Computed values

NiCu3 (I4/mmm), (100) surface, 8.9 Å film
functional: r2SCAN+rVV10
remark: doubtful: it includes the strain energy of another functional's geometry
surface energy γ: 2.31 J/m2

YHOS(010) surface (P2₁/m, No. 11), 7.7 Å thick layer
functional: LDA
ionization energy: 5.17 eV

ordered ZnS₀.₂Se₀.₈ (I-4, No. 82)
functional: PBEsol+D3(BJ)
remark: doubtful: it includes the strain energy of another functional's geometry
formation energy: -0.65 eV atom⁻¹

HfTa5C6 (P4/mmm)
functional: r2SCAN
a-axis length: 3.176 angstrom
unit-cell edge length c: 13.44 angstrom

Sr₂UCu₂S₅ (C2/m, No. 12)
functional: PBEsol+SOC
calculated bandgap: 0.00 eV

TbPd₂Sn, thin film exposing the (110) face, around 10 angstroms thick, outermost tin swapped out for lead
functional: r2SCAN
remark: doubtful: the cell isn't fully relaxed
magnetic moment: 1.55 μ_B/atom

Zr₂MoGe₆ (C222, No. 21)
functional: HSE06
electronic density of states near the Fermi level (within about 0.2 eV): 0.222 states/eV per atom

Ti₅Ru₆Al(001) surface (Immm, No. 71), 19.3 Å thick layer
functional: HSE06
electronic density of states near the Fermi level (within about 0.2 eV): 0.256 states/eV per atom

Au₈Sn (I4/mmm, No. 139)
functional: SCAN
remark: doubtful: it includes the strain energy of another functional's geometry
formation energy: 0.02 eV atom⁻¹

Rh₃CoNi₃Al₇ (P1, No. 1), neutral Ni vacancy (VNi) (next to 8 Al, 2 Ni and 4 Rh), 28-atom cell, chemical potentials of the pure elements
functional: r2SCAN
ΔE_f: 0.57 eV

Hf₄NbMoC₆ (Amm2, No. 38)
functional: HSE06
electronic density of states near the Fermi level (within about 0.4 eV): 0.351 states/eV per atom

Lu₂TiSiO₇ (Cm, No. 8), N-for-O substitution (NO) (site 3 of 5), 1-in-21 replacement
functional: SevenNet-l3i5+D3(BJ) (machine-learned potential)
energy of substitution: 5.13 eV